Computed values

| Formula | Space group | System | Functional | Remark | Result |
|---|---|---|---|---|---|
| diamond cubic Si | Fd-3m | Pt on Si's site next to interstitial C, charge +1, spin 1/2, about Cs symmetry, nucleus: Pt with 5 Si at 2.40 to 2.68 Å, part of the defect, 3.6 Å from the atom with the most spin | DD-PBE0 on HSE06 geometries | transition-metal guests' couplings missed their lab check | average of the three principal values of the ¹⁹⁵Pt hyperfine tensor -7.26 MHz; ¹⁹⁵Pt dipolar hyperfine constant A_dip (A_∥ = A_iso + 2A_dip) 16.0 MHz |
| β-Si3N4 | P63/m | interstitial Pt, charge -1, spin 1/2, about C3h symmetry, nucleus: Pt with 9 N at 2.55 to 2.93 Å and 3 Si at 2.58 Å, part of the defect and with the most spin | r²SCAN on HSE06 geometries | transition-metal guests' couplings missed their lab check; this charge is never the stable one; much of the isotropic part may be the PAW potential's error; the orbital term is left out, and may be large; in a test radical the isotropic part was over 25% off the all-electron value | average of the three principal values of the ¹⁹⁵Pt hyperfine tensor 26729 MHz |